| Compound | Symmetry | Functional | Calculated smallest valence-to-conduction band gap at the same k-point [eV] |
|---|---|---|---|
| Bi1 S3 Sb1 | Pnma | PBE | 1.216 |